Calculated properties

| compound | space group | case | method | remark | highest Γ-point phonon frequency [cm⁻¹] |
|---|---|---|---|---|---|
| trigonal Zr$_2$TaSiC$_4$ | #156 | ε$_{biax}$ = +3% in the (11$\bar{2}$0) plane, all other strains zero | DFT (r2SCAN) | without LO-TO splitting | 697 |
| BaMgPd2Zn2 | P-3m1 | - | hybrid DFT (HSE06) | without LO-TO splitting | 231 |